Simulation summary

tetragonal zircon BiVO<sub>4</sub> (space group No. 141), Ag incorporated on the vanadium sublattice (Ag<sub>V</sub>), 1 out of 6 by WC (remark: doubtful: it includes the strain energy of another functional's geometry) -> substitution energy 12.4 eV
ZrPdSi (space group No. 62), As incorporated on the Si sublattice (As<sub>Si</sub>), 1 out of 8 by GGA-PBEsol -> substitution energy 0.1 eV
scheelite-type CaMoO4 (space group I41/a), Ti substituting for Mo, 1 in 8 by HSE (remark: doubtful: it includes the strain energy of another functional's geometry) -> substitution energy 2.7 eV
SrIr<sub>5</sub>Zn<sub>7</sub> (space group No. 5), In incorporated on the Zn sublattice (In<sub>Zn</sub>) (next to 5 Ir, 1 Sr and 4 Zn), 1 out of 14 by PET-MAD-S 1.6 (machine-learned potential) -> substitution energy 0.2 eV